{"compound": "CaZn2N2", "space_group": "P-3m1", "system": "(0001) surface", "method": "r2SCAN", "remark": "on (0001), C next to Zn, H to N", "energy of CH4's fragments side by side in r2SCAN [eV]": -0.14}
{"compound": "Ge6Rh7Tm4 (111)", "space_group": "Im-3m", "method": "r2SCAN", "remark": "on (111), nearest to Rh", "energy of CH4's fragments side by side in r2SCAN [eV]": -0.11}
{"compound": "InSe8Ta4 (11-20)", "space_group": "R3m", "method": "r2SCAN", "remark": "on (11−20), next to Ta", "energy of CH4's fragments side by side in r2SCAN [eV]": 0.22}
{"compound": "HgSe3Zn2 (010)", "space_group": "Cc", "method": "r2SCAN", "remark": "on (010), C next to Zn, H to Se", "energy of CH4's fragments side by side in r2SCAN [eV]": 1.64}
{"compound": "MnRh3GaSi", "space_group": "P3m1", "system": "(11-20) surface", "method": "r2SCAN", "remark": "on (11−20), nearest to Rh", "energy of CH4's fragments side by side in r2SCAN [eV]": -0.02}
{"compound": "N3Ra5 (100)", "space_group": "C2/m", "method": "r2SCAN", "remark": "on (100), C next to Ra, H to N", "energy of CH4's fragments side by side in r2SCAN [eV]": -0.67}
{"compound": "Ni3Sc5 (101)", "space_group": "Pnma", "method": "r2SCAN", "remark": "on (101), C next to Sc, H to Ni and Sc", "energy of CH4's fragments side by side in r2SCAN [eV]": -1.41}
{"compound": "N6Sr3Ti2Zr (001)", "space_group": "Pmmn", "method": "r2SCAN", "remark": "on (001), C next to Sr, H to N", "energy of CH4's fragments side by side in r2SCAN [eV]": 0.12}
{"compound": "AlGa2Hf (112)", "space_group": "I-4m2", "method": "r2SCAN", "remark": "on (112), C next to Ga and Hf, H to Al and Hf", "energy of CH4's fragments side by side in r2SCAN [eV]": 0.02}
{"compound": "Ba3N6Ti2Zr (001)", "space_group": "Pmmn", "method": "r2SCAN", "remark": "on (001), C next to Ba, H to N", "energy of CH4's fragments side by side in r2SCAN [eV]": -0.01}
{"compound": "N5Zr4 (31-2)", "space_group": "C2/m", "method": "r2SCAN", "remark": "on (31−2), C next to Zr, H to N", "energy of CH4's fragments side by side in r2SCAN [eV]": 0.35}
{"compound": "Ir4TiZn3 (110)", "space_group": "Im-3m", "method": "r2SCAN", "remark": "on the TiIr2Zn side of (110), next to Ir and Ti", "energy of CH4's fragments side by side in r2SCAN [eV]": -0.64}